Computed values

Task: estimate the r2SCAN+rVV10 result for CsSnAs [C2/m].
Answer: energy above hull (E<sub>hull</sub>) 32 meV per atom, atomisation energy per atom 2.91 eV atom⁻¹, mass density 5.33 g/cc and SOC-corrected formation energy -0.479 eV atom⁻¹

Task: estimate the r2SCAN result for TiNi<sub>6</sub>Ge [P4/mmm].
Answer: plasma frequency 2.25 eV, r.m.s. Fermi speed 2.75 ×10⁵ m/s, ρ<sub>0</sub> × λ 30.2 ×10⁻¹⁶ Ω m², lowest plasma frequency ω<sub>p</sub> 2.19 eV, largest principal value of ω<sub>p</sub> 2.37 eV and ρ × λ (best axis) 27.6 ×10⁻¹⁶ Ω m²

Task: estimate the r2SCAN result for AcCuSn [P63/mmc].
Answer: minimum Cu–Sn interatomic distance 2.67 angstrom and minimum Ac–Sn interatomic distance 3.47 angstrom

Task: estimate the r2SCAN+rVV10 result for LaGaBr<sub>4</sub> [C2/m].
Answer: magnitude of e²qQ/h at the Ga site 8.02 MHz and highest-frequency Ga NQR line 4.05 MHz